DFT results

Calculations on Lu on V's site in ilmenite-type CuVO3 (space group R-3) with the study of a defect (r²SCAN, against HSE06's band edges) yield a mid-gap defect formation energy in the most favourable chemical-potential limit of 2.87 eV.
With the study of a defect (r²SCAN, against HSE06's band edges), we obtain for Sc on Si's site in Bi12SiO20 (space group I23) a mid-gap defect formation energy in the most favourable chemical-potential limit of 0.74 eV.
Calculations on interstitial H in MgHg2Cd2Te5 (space group I-4m2) with the study of a defect (r²SCAN+rVV10, against HSE06's band edges) yield a mid-gap defect formation energy in the most favourable chemical-potential limit of 1.42 eV.
With the study of a defect (r²SCAN+rVV10, against HSE06's band edges), we obtain for Li incorporated on the Hg sublattice (Li_Hg) in alpha-HgS a mid-gap defect formation energy in the most favourable chemical-potential limit of 0.46 eV.
With the study of a defect (r²SCAN, against HSE06's band edges), we obtain for interstitial C in ZrO2 (space group Pca21) a mid-gap defect formation energy in the most favourable chemical-potential limit of 5.09 eV and an interstitial formation energy at mid-gap (elemental reference) of 5.09 eV.
With the study of a defect (r²SCAN, against HSE06's band edges), we obtain for Zr incorporated on the Ta sublattice (Zr_Ta) in monoclinic TaLaO4 a mid-gap defect formation energy in the most favourable chemical-potential limit of 0.05 eV.
With the study of a defect (r²SCAN, against HSE06's band edges), we obtain for Na on Sn's site in SnGe4Te4Se (space group R3m) a mid-gap defect formation energy in the most favourable chemical-potential limit of -0.14 eV.
With the study of a defect (r²SCAN+rVV10, against HSE06's band edges), we obtain for Na incorporated on the In sublattice (Na_In) in zinc blende InAs a mid-gap defect formation energy in the most favourable chemical-potential limit of 2.36 eV.
Calculations on Co incorporated on the Ni sublattice (Co_Ni) in O1-NiO2 (space group P-3m1) with the study of a defect (r²SCAN+rVV10, against HSE06's band edges) yield a mid-gap defect formation energy in the most favourable chemical-potential limit of 0.29 eV.
Calculations on Mn incorporated on the Zr sublattice (Mn_Zr) in TiZr2O6 (space group P42/mnm) with the study of a defect (r²SCAN, against HSE06's band edges) yield a mid-gap defect formation energy in the most favourable chemical-potential limit of 0.42 eV.
With the study of a defect (r²SCAN+rVV10, against HSE06's band edges), we obtain for Zn on Ga's site in AgMg2GaTe4 (space group I-42m) a mid-gap defect formation energy in the most favourable chemical-potential limit of 0.16 eV.
With the study of a defect (r²SCAN, against HSE06's band edges), we obtain for interstitial Cu in BeSnP2 (space group I-42d) a mid-gap defect formation energy in the most favourable chemical-potential limit of 1.53 eV and an interstitial formation energy at mid-gap (elemental reference) of 1.53 eV.
Calculations on interstitial As in BeCN2 (space group I-4m2) with the study of a defect (r²SCAN, against HSE06's band edges) yield a mid-gap defect formation energy in the most favourable chemical-potential limit of 6.18 eV and an interstitial formation energy at mid-gap (elemental reference) of 6.18 eV.
Calculations on Ta incorporated on the vanadium sublattice (Ta_V) in V2Zn4O9 (space group P21) with the study of a defect (r²SCAN, against HSE06's band edges, with one trapped carrier's self-interaction removed) yield a mid-gap defect formation energy in the most favourable chemical-potential limit of 0.58 eV.
With the study of a defect (r²SCAN+rVV10, against HSE06's band edges, with one trapped carrier's self-interaction removed), we obtain for an interstitial N atom (N_i) in SnIn2ZnAs4 (space group I-42m) a mid-gap defect formation energy in the most favourable chemical-potential limit of 3.81 eV and an interstitial formation energy at mid-gap (elemental reference) of 2.78 eV.
With the study of a defect (r²SCAN, against HSE06's band edges), we obtain for Zn incorporated on the Si sublattice (Zn_Si) in 6H-SiC a mid-gap defect formation energy in the most favourable chemical-potential limit of 3.60 eV and a defect formation energy E_f (most stable site, E_F at mid-gap, growth conditions favoring the defect) of 3.57 eV.
With the study of a defect (r²SCAN+rVV10, against HSE06's band edges), we obtain for an interstitial Ga atom (Ga_i) in Bi4SeS5 (space group C2/m) a mid-gap defect formation energy in the most favourable chemical-potential limit of -1.75 eV and an interstitial formation energy at mid-gap (elemental reference) of -2.75 eV.
With the study of a defect (r²SCAN+rVV10, against HSE06's band edges), we obtain for interstitial Na in Zn3TeSe2 (space group Cc) a mid-gap defect formation energy in the most favourable chemical-potential limit of 0.92 eV and an interstitial formation energy at mid-gap (elemental reference) of -0.20 eV.
With the study of a defect (r²SCAN, against HSE06's band edges), we obtain for Sb incorporated on the Se sublattice (Sb_Se) in AlZnAsSe (space group R3m) a mid-gap defect formation energy in the most favourable chemical-potential limit of 0.68 eV.
With the study of a defect (r²SCAN+rVV10, against HSE06's band edges), we obtain for Pd incorporated on the As sublattice (Pd_As) in monoclinic As2Se3 (space group P21/c) a mid-gap defect formation energy in the most favourable chemical-potential limit of 1.51 eV.
With the study of a defect (r²SCAN, against HSE06's band edges), we obtain for an interstitial Si atom (Si_i) in AlZn2CuSe4 (space group I-42m) a mid-gap defect formation energy in the most favourable chemical-potential limit of 4.21 eV and an interstitial formation energy at mid-gap (elemental reference) of 4.03 eV.
With the study of a defect (r²SCAN, against HSE06's band edges, with one trapped carrier's self-interaction removed), we obtain for an interstitial F atom (F_i) in eulytine (Bi4Si3O12) a mid-gap defect formation energy in the most favourable chemical-potential limit of 0.16 eV and an interstitial formation energy at mid-gap (elemental reference) of -2.72 eV.
Calculations on Br incorporated on the Se sublattice (Br_Se) in SiSeS (space group P21/c) with the study of a defect (r²SCAN+rVV10, against HSE06's band edges) yield a mid-gap defect formation energy in the most favourable chemical-potential limit of 1.35 eV.
Calculations on Tl incorporated on the Mg sublattice (Tl_Mg) in ZnMgSi2As4 (space group I-4) with the study of a defect (r²SCAN, against HSE06's band edges, with one trapped carrier's self-interaction removed) yield a mid-gap defect formation energy in the most favourable chemical-potential limit of 0.50 eV and a defect formation energy E_f (most stable site, E_F at mid-gap, growth conditions favoring the defect) of 0.50 eV.
With the study of a defect (r²SCAN, against HSE06's band edges), we obtain for Na incorporated on the Zn sublattice (Na_Zn) in ZnCdSi2As4 (space group I-4) a mid-gap defect formation energy in the most favourable chemical-potential limit of 0.66 eV and a defect formation energy E_f (most stable site, E_F at mid-gap, growth conditions favoring the defect) of 0.66 eV.
Calculations on interstitial N in Lu2Mo4O15 (space group P21/c) with the study of a defect (r²SCAN, against HSE06's band edges) yield a mid-gap defect formation energy in the most favourable chemical-potential limit of 4.22 eV and an interstitial formation energy at mid-gap (elemental reference) of 3.19 eV.
Calculations on Si on Se's site in W3MoSe8 (space group P-6m2) with the study of a defect (r²SCAN+rVV10, against HSE06's band edges) yield a mid-gap defect formation energy in the most favourable chemical-potential limit of 2.23 eV.
With the study of a defect (r²SCAN, against HSE06's band edges, with one trapped carrier's self-interaction removed), we obtain for Pb on Si's site in MgSiO3 (space group Pbca) a mid-gap defect formation energy in the most favourable chemical-potential limit of 2.48 eV.
Calculations on Sb incorporated on the Ge sublattice (Sb_Ge) in GeAs4Se7 (space group P-3m1) with the study of a defect (r²SCAN+rVV10, against HSE06's band edges) yield a mid-gap defect formation energy in the most favourable chemical-potential limit of 0.13 eV.
With the study of a defect (r²SCAN, against HSE06's band edges), we obtain for an interstitial Ag atom (Ag_i) in AlGa7O12 (space group P-1) a mid-gap defect formation energy in the most favourable chemical-potential limit of 3.90 eV and an interstitial formation energy at mid-gap (elemental reference) of 3.90 eV.
Calculations on Ag on Be's site in MgBeSn2P4 (space group I-4) with the study of a defect (r²SCAN, against HSE06's band edges) yield a mid-gap defect formation energy in the most favourable chemical-potential limit of 0.81 eV and a defect formation energy E_f (most stable site, E_F at mid-gap, growth conditions favoring the defect) of 0.81 eV.
Calculations on a Si antisite on the As site (Si_As) in ZnBeSi2As4 (space group I-4) with the study of a defect (r²SCAN, against HSE06's band edges) yield a mid-gap defect formation energy in the most favourable chemical-potential limit of 0.71 eV and a defect formation energy E_f (most stable site, E_F at mid-gap, growth conditions favoring the defect) of 0.71 eV.